Calculated properties

formula, space group, system, method, result
ordered Mg₀.₅Zn₀.₅O, "P3m1, No. 156", "P3m1 chemical order, 50% hetero-pairs", rigid-ion Morse (force field), energy difference ΔE with respect to the P3m1 arrangement having 17% dissimilar-atom pairs -0.323 meV/atom
CoNi₂Sn₆, "I4/mmm, No. 139", "biaxial ε∥ = -0.8%, (001) plane", LDA, DOS within ~0.2 eV of EF 0.389 states/eV per atom; strain energy per atom 1.454 meV/atom; mean in-plane normal stress in the tension-positive convention -1.627 GPa